DFT results

Rb4Ga4Ge19 (space group P-43n), temperature: 300, mass of: Rb, mass: 134.0 | Boltzmann equation in r2SCAN, with Rb's mass set to 134 | relative coherence contribution to the lattice thermal conductivity at 300 K (BTE, r2SCAN, one element's mass changed) 8.26 % | 4-phonon to total scattering rate ratio τ_4ph⁻¹/τ_tot⁻¹ for heat-carrying modes with one element's mass rescaled (phonon BTE, r2SCAN, 300 K) 5.3 % | mean free path Λ50 at which the normalized cumulative κ_lat reaches 0.5 (r²SCAN BTE, one element's mass modified, T = 300 K) 72.4 nm | lattice thermal conductivity along the a axis at 300 K from the Boltzmann transport equation in r2SCAN with the atomic mass of one element changed 3.03 W/(m K) | phonon thermal conductivity along the b axis at T = 300 K from r²SCAN Boltzmann transport calculations with the mass of one atomic species modified 3.03 W/(m K) | κph ∥ c (300 K, phonon BTE, DFT-r2SCAN, modified mass for one element) 3.03 W/(m K)
bixbyite Ga2O3, temperature: 300, mass of: Ga, mass: 157.2 | Boltzmann equation in r2SCAN, with Ga's mass set to 157.2 | relative coherence contribution to the lattice thermal conductivity at 300 K (BTE, r2SCAN, one element's mass changed) 15.00 % | 4-phonon to total scattering rate ratio τ_4ph⁻¹/τ_tot⁻¹ for heat-carrying modes with one element's mass rescaled (phonon BTE, r2SCAN, 300 K) 4.0 % | mean free path Λ50 at which the normalized cumulative κ_lat reaches 0.5 (r²SCAN BTE, one element's mass modified, T = 300 K) 81.5 nm | lattice thermal conductivity along the a axis at 300 K from the Boltzmann transport equation in r2SCAN with the atomic mass of one element changed 8.39 W/(m K) | phonon thermal conductivity along the b axis at T = 300 K from r²SCAN Boltzmann transport calculations with the mass of one atomic species modified 8.39 W/(m K) | κph ∥ c (300 K, phonon BTE, DFT-r2SCAN, modified mass for one element) 8.39 W/(m K)
2H delafossite AlCuO2, temperature: 300, grain: 20, mass of: Cu, mass: 107.9 | Boltzmann equation in r2SCAN, with Cu's mass set to 107.9 | relative coherence contribution to the lattice thermal conductivity at 300 K (BTE, r2SCAN, one element's mass changed) 0.34 % | 4-phonon to total scattering rate ratio τ_4ph⁻¹/τ_tot⁻¹ for heat-carrying modes with one element's mass rescaled (phonon BTE, r2SCAN, 300 K) 7.3 % | mean free path Λ50 at which the normalized cumulative κ_lat reaches 0.5 (r²SCAN BTE, one element's mass modified, T = 300 K) 99.9 nm | lattice thermal conductivity along the a axis at 300 K from the Boltzmann transport equation in r2SCAN with the atomic mass of one element changed 55.04 W/(m K) | phonon thermal conductivity along the b axis at T = 300 K from r²SCAN Boltzmann transport calculations with the mass of one atomic species modified 55.04 W/(m K) | κph ∥ c (300 K, phonon BTE, DFT-r2SCAN, modified mass for one element) 72.66 W/(m K)
Zn2GeSiN4 (space group P21), temperature: 300, grain: 20, mass of: Si, mass: 72.6 | Boltzmann equation in r2SCAN, with Si's mass set to 72.6 | relative coherence contribution to the lattice thermal conductivity at 300 K (BTE, r2SCAN, one element's mass changed) 0.36 % | 4-phonon to total scattering rate ratio τ_4ph⁻¹/τ_tot⁻¹ for heat-carrying modes with one element's mass rescaled (phonon BTE, r2SCAN, 300 K) 3.3 % | mean free path Λ50 at which the normalized cumulative κ_lat reaches 0.5 (r²SCAN BTE, one element's mass modified, T = 300 K) 442.6 nm | lattice thermal conductivity along the a axis at 300 K from the Boltzmann transport equation in r2SCAN with the atomic mass of one element changed 53.92 W/(m K) | phonon thermal conductivity along the b axis at T = 300 K from r²SCAN Boltzmann transport calculations with the mass of one atomic species modified 61.66 W/(m K) | κph ∥ c (300 K, phonon BTE, DFT-r2SCAN, modified mass for one element) 54.24 W/(m K)
AgCd2O12Sr2V3 (space group I41/acd), temperature: 300, mass of: Ag, mass: 23.0 | Boltzmann equation in r2SCAN, with Ag's mass set to 23 | relative coherence contribution to the lattice thermal conductivity at 300 K (BTE, r2SCAN, one element's mass changed) 49.00 % | 4-phonon to total scattering rate ratio τ_4ph⁻¹/τ_tot⁻¹ for heat-carrying modes with one element's mass rescaled (phonon BTE, r2SCAN, 300 K) 19.0 % | mean free path Λ50 at which the normalized cumulative κ_lat reaches 0.5 (r²SCAN BTE, one element's mass modified, T = 300 K) 10.8 nm | lattice thermal conductivity along the a axis at 300 K from the Boltzmann transport equation in r2SCAN with the atomic mass of one element changed 1.27 W/(m K) | phonon thermal conductivity along the b axis at T = 300 K from r²SCAN Boltzmann transport calculations with the mass of one atomic species modified 1.27 W/(m K) | κph ∥ c (300 K, phonon BTE, DFT-r2SCAN, modified mass for one element) 1.39 W/(m K)
Nb2SiTe4 (space group P21/c), temperature: 300, mass of: Si, mass: 118.7 | Boltzmann equation in r2SCAN+rVV10, with Si's mass set to 118.7 | relative coherence contribution to the lattice thermal conductivity at 300 K (BTE, r2SCAN, one element's mass changed) 0.96 % | 4-phonon to total scattering rate ratio τ_4ph⁻¹/τ_tot⁻¹ for heat-carrying modes with one element's mass rescaled (phonon BTE, r2SCAN, 300 K) 2.4 % | mean free path Λ50 at which the normalized cumulative κ_lat reaches 0.5 (r²SCAN BTE, one element's mass modified, T = 300 K) 93.2 nm | lattice thermal conductivity along the a axis at 300 K from the Boltzmann transport equation in r2SCAN with the atomic mass of one element changed 2.59 W/(m K) | phonon thermal conductivity along the b axis at T = 300 K from r²SCAN Boltzmann transport calculations with the mass of one atomic species modified 13.16 W/(m K) | κph ∥ c (300 K, phonon BTE, DFT-r2SCAN, modified mass for one element) 14.94 W/(m K)